| Compound | Theory | Result |
|---|---|---|
| B_Si at the a-Co0.50Si0.50/Si contact (plane 4, site 1, 4 Si neighbours, sample 3) | a tunnelling model on r²SCAN (our DFT code, on VASP's structure) | common logarithm of the specific contact resistance ρ_c in Ω·cm² -9.47 |
| Si/amorphous Ti0.50Si0.50 interface (sample 19) with In in place of Si at site 4 of layer 2 (neighboring atoms: 1 Ti and 4 Si) | DFT-r2SCAN | ΔV on dopant incorporation 7.42 Å3; residual energy E_res after removing the dopant 0.00047 eV; residual volume change after dopant removal (absolute value) 0.0089 Å3 |
| Sb for Si in plane 2 (site 4, with 3 Ti and 3 Si as neighbours) at a contact of amorphous Ti0.50Si0.50 on Si, sample 16 | r²SCAN (VASP, relaxed) | E_seg (bulk → site) -1.23 eV; change in n-type Schottky barrier height -0.176 eV; ΔV on dopant incorporation 10.4 Å3 |
| B_Si at the a-Ti0.50(Si,Ge)0.50/Si0.5Ge0.5 contact (sample 1, plane 4, site 1, neighbours: 2 Ge, 2 Si) | HSE06 with spin–orbit coupling | E_seg (bulk → site) -0.563 eV; change in n-type Schottky barrier height 0.909 eV |